Ag1 Au1 Zn6 (#148) / DFT-r2SCAN / R at λ = 450 nm: 71 % / R at λ = 550 nm: 69 % / R at λ = 633 nm: 65 % / R at λ = 650 nm: 65 %